Computed values

Within HSE06, ordered SrAgP₀.₅As₀.₅ [P6̄m2, hexagonal] is found to have a calculated minimum vertical band gap of 0.567 eV.

Within PBEsol, ScAl2CNO [R-3m] (+3% uniaxial strain along [11-20]) is found to have a lowest optical phonon frequency at Γ (imaginary shown as negative) of 111.3 cm^-1.